Calculated properties

Calculations on Nd$_2$NCl$_2$F (Ibam, #72) with G0W0 with the Bethe-Salpeter equation (from r²SCAN) (remark: 4f levels left out) yield an energy of the lowest direct exciton by G0W0 and the Bethe-Salpeter equation of 3.95 eV and a calculated binding energy of the exciton that the optical gap counts of 0.47 eV.

Calculations on anti-Ruddlesden–Popper Bi$_2$Ca$_4$O with G0W0 with the Wannier-Mott model (from r²SCAN) (remark: with the binding by the Wannier-Mott model) yield an energy of the lowest direct exciton by G0W0 and the Bethe-Salpeter equation of 2.19 eV.

With G0W0 with the Bethe-Salpeter equation (from r²SCAN), we obtain for K2NiF4-type SnBa$_2$O$_4$ an energy of the lowest direct exciton by G0W0 and the Bethe-Salpeter equation of 4.79 eV and a calculated binding energy of the exciton that the optical gap counts of 0.37 eV.

With G0W0 with the Bethe-Salpeter equation (from r²SCAN), we obtain for NaCl-type SrS an energy of the lowest direct exciton by G0W0 and the Bethe-Salpeter equation of 4.60 eV and a calculated binding energy of the exciton that the optical gap counts of 0.34 eV.

With G0W0 with the Bethe-Salpeter equation (from r²SCAN), we obtain for Sn$_3$Ca$_2$O$_8$ (C2/m, #12) an energy of the lowest direct exciton by G0W0 and the Bethe-Salpeter equation of 4.85 eV and a calculated binding energy of the exciton that the optical gap counts of 0.50 eV.

Calculations on Y2O2(O2) (C2/m) with G0W0 with the Bethe-Salpeter equation (from r²SCAN) yield an energy of the lowest direct exciton by G0W0 and the Bethe-Salpeter equation of 4.84 eV and a calculated binding energy of the exciton that the optical gap counts of 1.82 eV.

Calculations on WSc$_6$O$_{12}$ (R$\bar{3}$, #148) with G0W0 with the Bethe-Salpeter equation (from r²SCAN) yield an energy of the lowest direct exciton by G0W0 and the Bethe-Salpeter equation of 4.03 eV and a calculated binding energy of the exciton that the optical gap counts of 1.22 eV.

Calculations on SnIn$_2$O$_5$ (Cmcm, #63) with G0W0 with the Bethe-Salpeter equation (from r²SCAN) yield an energy of the lowest direct exciton by G0W0 and the Bethe-Salpeter equation of 3.31 eV and a calculated binding energy of the exciton that the optical gap counts of 0.24 eV.